Calculations on MnFeCrS4 in Imma with r2SCAN yield a largest local moment of 3.94 μB, a magnetic polarization J of 0.28 T and a magnetic energy difference ΔE = E<sub>other</sub> − E<sub>FM</sub> (lowest-energy other order) of -275 meV per magnetic atom.